DFT results

formula  symmetry  case  method  result
SnBaO2  P21/c  (010) surface plane, 16.4 Å film  GGA-PBEsol  ionization potential 3.46 eV
W2CrMoO12  Pmm2  -  GGA-PBEsol  density ρ 5.393 g/cc; mean nearest-neighbour (NN) spacing 1.744 Å; a-axis lattice constant 5.469 Å; cell parameter along the b axis 7.221 Å; c 5.517 Å; mean separation ⟨d⟩ between molybdenum and its 4 closest neighbors 1.778 Å